4-layer stack of InSe in AbbA BccB CaaC AbbA stacking, stacking listed bottom to top, anions in uppercase, under an out-of-plane electric field D/ε0, positive pointing up, fixed atomic positions, step = top minus bottom vacuum potential, excluding the drop of the applied field itself by r²SCAN+rVV10 (remark: not checked against measurements) -> electrostatic potential step at D/ε0 = 2 V/nm 5774.8 mV
α-In2Se3-type monolayer of Ga2Se3 in its polar form, the polar form is taken with its fourfold metal below and sixfold above, in an applied vertical field D/ε0, positive upward, atoms held fixed, steps are vacuum above minus below, without the applied field's own drop by GGA-PBEsol (remark: not checked against measurements) -> electrostatic potential step at D/ε0 = 2 V/nm 461.7 mV
R-type WSe₂ homobilayer with AbA BcB stacking, stacking listed bottom to top, anions in uppercase, under an out-of-plane electric field D/ε0, positive pointing up, fixed atomic positions, step = top minus bottom vacuum potential, excluding the drop of the applied field itself by r²SCAN+rVV10 (remark: not checked against measurements) -> electrostatic potential step at D/ε0 = 2 V/nm 2166.6 mV
bilayer α-In₂Se₃ with AcBbA BcCaB stacking (tetrahedral sides facing each other), stacking listed bottom to top, anions in uppercase, under an out-of-plane electric field D/ε0, positive pointing up, fixed atomic positions, step = top minus bottom vacuum potential, excluding the drop of the applied field itself by r²SCAN+rVV10 (remark: not checked against measurements) -> electrostatic potential step at D/ε0 = 2 V/nm 3364.5 mV
a parallel bilayer of GaSe in AbbA BccB stacking, sites lettered from the bottom, anions in capitals, in an applied vertical field D/ε0, positive upward, atoms held fixed, steps are vacuum above minus below, without the applied field's own drop by r²SCAN+rVV10 (remark: not checked against measurements) -> electrostatic potential step at D/ε0 = 2 V/nm 2643.5 mV
antiparallel WS₂-on-MoS₂ heterobilayer with AbA CbC stacking, sites lettered from the bottom, anions in capitals, strained to a common lattice, in an applied vertical field D/ε0, positive upward, atoms held fixed, steps are vacuum above minus below, without the applied field's own drop by DFT-LDA (remark: not checked against measurements) -> electrostatic potential step at D/ε0 = 2 V/nm 2110.5 mV
an antiparallel bilayer of HfSe2 in AbC AcB stacking, sites lettered from the bottom, anions in capitals, in an applied vertical field D/ε0, positive upward, atoms held fixed, steps are vacuum above minus below, without the applied field's own drop by rev-vdW-DF2 (remark: not checked against measurements) -> electrostatic potential step at D/ε0 = 2 V/nm 2194.7 mV
4-monolayer-thick WS₂ film stacked AbA/BcB/AbA/BcB from bottom to top, stacking listed bottom to top, anions in uppercase, under an out-of-plane electric field D/ε0, positive pointing up, fixed atomic positions, step = top minus bottom vacuum potential, excluding the drop of the applied field itself by r²SCAN+rVV10 (remark: not checked against measurements) -> electrostatic potential step at D/ε0 = 2 V/nm 4029.8 mV
3-layer stack of BN in Ab Bc Ca stacking, stacking listed bottom to top, anions in uppercase, under an out-of-plane electric field D/ε0, positive pointing up, fixed atomic positions, step = top minus bottom vacuum potential, excluding the drop of the applied field itself by rev-vdW-DF2 (remark: not checked against measurements) -> electrostatic potential step at D/ε0 = 2 V/nm 1531.1 mV
CuInP2S6-type monolayer of CuInP2Se6 in its polar form, the polar form is taken with its dipole pointing up, in an applied vertical field D/ε0, positive upward, atoms held fixed, steps are vacuum above minus below, without the applied field's own drop by GGA-PBEsol (remark: not checked against measurements) -> electrostatic potential step at D/ε0 = 2 V/nm 1428.6 mV
α-In₂Se₃-structured bilayer In₂S₃ with cation coordination 6-4-4-6 and site sequence AcBbA BcCaB from bottom to top, stacking listed bottom to top, anions in uppercase, under an out-of-plane electric field D/ε0, positive pointing up, fixed atomic positions, step = top minus bottom vacuum potential, excluding the drop of the applied field itself by r²SCAN+rVV10 (remark: not checked against measurements) -> electrostatic potential step at D/ε0 = 2 V/nm 3094.6 mV
SWSe/SeWS bilayer of Janus WSSe in the AbA BcB configuration, stacking listed bottom to top, anions in uppercase, under an out-of-plane electric field D/ε0, positive pointing up, fixed atomic positions, step = top minus bottom vacuum potential, excluding the drop of the applied field itself by r²SCAN+rVV10 (remark: not checked against measurements) -> electrostatic potential step at D/ε0 = 2 V/nm 2087.0 mV